Calculated properties

* strontium lead selenide (SrPb2Se3) (No. 164): PBEsol B0 51 GPa
* BrCl5Sr3 (No. 38): PET-OMat-S (machine-learned potential) B0 24 GPa
* gallium aluminum antimonide (GaAl6Sb7) (No. 119): PET-OMat-S (machine-learned potential) B0 49 GPa
* CsSScTe (No. 160): PET-OMat-S (machine-learned potential) B0 36 GPa
* Ba3Se2Sr3Te4 (No. 5): PET-OMat-S (machine-learned potential) B0 32 GPa
* intermetallic Co5PtNi2 (No. 139): PET-OMat-S (machine-learned potential) B0 192 GPa
* As4BeCdSi2 (No. 82): PBEsol B0 74 GPa
* sodium strontium bromide (Na2SrBr4) (No. 12): PET-OMAD-S (machine-learned potential) B0 14 GPa